An In dopant on a Pd site (6-fold site) in Pd7ZnAs2Te2 (C2/m) (on 1 of 28 sublattice sites) was studied in HSE06, where its density of states within about 0.4 eV of the Fermi level equals 0.320 states/eV per atom.
Within HSE06, the neutral Sb vacancy in YNi4Sb2 (P42/mnm) (simulation box of 28 atoms) is found to have a density of states within about 0.4 eV of the Fermi level of 0.491 states/eV per atom.
Within HSE06, an Al dopant on a Ta site in D022 TaPd3 (on 1 of 9 sublattice sites) is found to have a density of states within about 0.4 eV of the Fermi level of 0.287 states/eV per atom.
A Cu dopant on a Co site in NbRuCo4 (F-43m) (on 1 of 16 sublattice sites) was studied in HISS (remark: doubtful: the cells may be in different spin or electronic states, so their differences needn't come from the stated change), where its density of states within about 0.4 eV of the Fermi level equals 0.331 states/eV per atom, its spin polarisation near the Fermi level equals -33.73 %, its net spin moment of the cell equals 33.4 μB and its largest spin moment on one atom equals 2.192 μB.